PBE predicts that monoclinic Mn3Cu2AuSn2 [#6] has a crystal density of 9.527 g cm⁻³, an average nearest-neighbor distance of 2.692 Å, a lattice constant a of 5.668 Å, a b-axis lattice constant of 4.440 Å, a c lattice constant of 5.730 Å and a conventional-cell β of 118.6 °.